Calculated properties

formula  case  functional  remark  result
amorphous InGaO_x (In/Ga = 3/1)  In atom (bonded to 5 O; 3.86 Å from the defect) at an O vacancy (charge 0; the missing O was bonded to 2 In and 2 Ga; nearest metals Ga at 1.5 Å, Ga at 1.7 Å, In at 2.5 Å, In at 2.7 Å and In at 3.6 Å)  HSE06 on r2SCAN geometries  such values missed their lab check, which had only other elements; a learned potential made the glass  ¹¹⁵In C_Q 246 MHz
amorphous In-Zn oxide (In:Zn = 5:1)  In atom (bonded to 5 O; to 6 O without the defect; 2.45 Å from the defect) at an O vacancy (charge +2; the missing O was bonded to 2 In and 1 Zn; nearest metals Zn at 2.3 Å, In at 2.3 Å, In at 2.5 Å, Zn at 3.0 Å and Zn at 3.1 Å)  r2SCAN meta-GGA  such values missed their lab check, which had only other elements; a learned potential made the glass; the sign means little, as η is near 1  ¹¹⁵In C_Q -256 MHz; EFG tensor asymmetry 0.92
amorphous InZnO_x (In/Zn = 2/1)  In atom (bonded to 5 O; 3.01 Å from the defect) at an O vacancy (charge 0; the missing O was bonded to 3 In; nearest metals In at 1.7 Å, In at 2.3 Å, In at 2.5 Å, In at 3.0 Å and In at 3.2 Å)  r2SCAN meta-GGA  such values missed their lab check, which had only other elements; a learned potential made the glass; the structure isn't a minimum in HSE06  ¹¹⁵In C_Q 117 MHz; EFG tensor asymmetry 0.34
amorphous In2O3  In atom (neighbours O at 2.08, 2.19, 2.20, 2.24 and 2.29 Å; H at 1.90 Å; nearest metal In at 3.18 Å; 1.9 Å from the defect) at interstitial H (charge -1; as H on metal; nearest metals In at 1.9 Å, In at 2.0 Å, In at 2.9 Å, In at 3.3 Å and In at 3.4 Å)  r2SCAN meta-GGA  such values missed their lab check, which had only other elements; a learned potential made the glass; the structure isn't a minimum in HSE06; usually not the lowest form at this charge  ¹¹⁵In C_Q -218 MHz; EFG tensor asymmetry 0.55
amorphous InGaO_x (In/Ga = 2/1)  In atom (neighbours O at 2.04, 2.15, 2.25, 2.25 and 2.44 Å; H at 1.77 Å; nearest metal Ga at 3.29 Å; 1.77 Å from the defect) at interstitial H (charge -1; as H on metal; nearest metals In at 1.8 Å, Ga at 2.5 Å, Ga at 2.8 Å, Ga at 2.9 Å and Ga at 3.0 Å)  HSE06 on r2SCAN geometries  such values missed their lab check, which had only other elements; a learned potential made the glass; usually not the lowest form at this charge; includes a lasting rearrangement of the glass  ¹¹⁵In C_Q -467 MHz; EFG tensor asymmetry 0.60
amorphous mixed oxide of indium, gallium and zinc in the atomic proportions 3:2:1  In atom (bonded to 6 O at 2.06 to 2.21 Å), no defects, quench #7  r2SCAN meta-GGA  such values missed their lab check, which had only other elements; a learned potential made the glass  ¹¹⁵In C_Q 138 MHz; EFG tensor asymmetry 0.87
amorphous In-Ga-Zn oxide (In:Ga:Zn = 2:3:1)  In atom (bonded to 7 O; 2.60 Å from the defect) at interstitial H (charge -1; as a hydroxyl; nearest metals Zn at 2.2 Å, In at 2.4 Å, In at 2.6 Å, In at 2.8 Å and Ga at 3.3 Å)  LAK on r2SCAN geometries  such values missed their lab check, which had only other elements; a learned potential made the glass; metals trap two of the electrons, and in HSE06 such forms are almost never as stable as charge +1  ¹¹⁵In C_Q 191 MHz
amorphous mixed oxide of indium, gallium and zinc in the atomic proportions 10:1:1  In atom (bonded to 6 O; 2.35 Å from the defect) at an O vacancy (charge +2; the missing O was bonded to 3 In and 1 Ga; nearest metals Ga at 2.0 Å, In at 2.3 Å, In at 2.4 Å, In at 2.9 Å and In at 3.5 Å)  HSE06 on r2SCAN geometries  such values missed their lab check, which had only other elements; a learned potential made the glass; includes a lasting rearrangement of the glass; the sign means little, as η is near 1  ¹¹⁵In C_Q -264 MHz
amorphous InGaO_x (In/Ga = 1/2)  In atom (with a share of the trapped electrons; neighbours O at 2.17 and 2.18 Å; nearest metal In at 3.08 Å; 2.49 Å from the defect) at an O vacancy holding one H (charge -1; as H on metal; the missing O was bonded to 2 In and 1 Ga; nearest metals Ga at 1.6 Å, In at 2.4 Å, In at 2.5 Å, Ga at 3.2 Å and Ga at 3.4 Å)  LAK on r2SCAN geometries  such values missed their lab check, which had only other elements; a learned potential made the glass; metals trap two of the electrons, and in HSE06 such forms are almost never as stable as charge +1; includes a lasting rearrangement of the glass; the sign means little, as η is near 1  ¹¹⁵In C_Q 397 MHz; EFG tensor asymmetry 0.90
amorphous InGaZnO4 of low density (5.24 g/cm³)  In atom (bonded to 5 O; 3.61 Å from the defect) at an O vacancy with one H 2.8 Å away (charge -1; as H on metal; the missing O was bonded to 2 Ga and 2 Zn; the metals nearest to the vacant site are Ga at 1.5 Å, Ga at 1.6 Å, Zn at 2.5 Å, Zn at 2.8 Å and Ga at 3.6 Å)  LAK on r2SCAN geometries  such values missed their lab check, which had only other elements; a learned potential made the glass; metals trap two of the electrons, and in HSE06 such forms are almost never as stable as charge +1; the sign means little, as η is near 1  ¹¹⁵In C_Q 141 MHz